Calculated properties

* monoclinic In23SnGeBi23 in Pm: r2SCAN+rVV10 E_form -0.01 eV/atom